Computed values

At the r2SCAN level, AcScIrO₆ (P312) shows a distance to the next valence band of its spin of 0.07 eV.

At the r2SCAN level, Mg2GeS4 (I-42m) shows a bulk over shear modulus of 2.43, a longitudinal sound speed of 4.78 km/s, a transverse sound speed of 2.46 km/s, a mean sound speed of 2.76 km/s, a Debye temperature of 284 K and a minimum lattice thermal conductivity of 0.65 W/(m K).

According to r²SCAN+U+rVV10, RbNiBr₃ (P6₃/mmc) has a distance to the next valence band of its spin of 0.00 eV.

At the r²SCAN+rVV10 level, K₂PbHgBr₆ (R3) shows a nearest neighbours (Hg–Br) of 2.77 Å, a nearest neighbours (Pb–Br) of 2.95 Å and a nearest neighbours (K–Br) of 3.23 Å.

According to r2SCAN, HfIrCu (Cmcm) has a resistivity times mean free path along worst axis of 16.4 ×10⁻¹⁶ Ω m².

At the r2SCAN level, CaLaZn₂ (Fm3̄m) shows a mean Bader charge (Ca) of 1.31 e, a mean Bader charge (La) of 1.15 e and a mean Bader charge (Zn) of -1.23 e.

According to r2SCAN, Ba6PtAu2P (R3) has a states at Fermi level with spin-orbit coupling of 0.87 per eV per atom.

At the r²SCAN+rVV10 level, Sr₃In₂P₄ (Pnnm) shows a distance to the next valence band of 0.01 eV.

At the r2SCAN level, BaAuZn3 (I4mm) shows an interband ε2 (0.5 eV) of 67, an interband ε2 (0.75 eV) of 53, an interband ε2 (1 eV) of 47, an interband ε2 (1.25 eV) of 32, an interband ε2 (1.5 eV) of 24 and an interband ε2 (2 eV) of 19.

According to r2SCAN, MoNi₉Ga₂ (P4/mmm) has a mean Bader basin volume (Mo) of 12.6 Å³, a mean Bader basin volume (Ni) of 11.1 Å³ and a mean Bader basin volume (Ga) of 11.1 Å³.

According to r2SCAN, Sr4Si23 (Pm-3n) has a states at the Fermi level per eV per atom of its element (Sr 4d) of 0.56 and a states at the Fermi level per eV per atom of its element (Si 3p) of 0.27.

At the r2SCAN level, UOsGa5 (P4/mmm) shows a mean Bader charge (U) of 1.28 e, a mean Bader charge (Os) of -1.23 e and a mean Bader charge (Ga) of -0.01 e.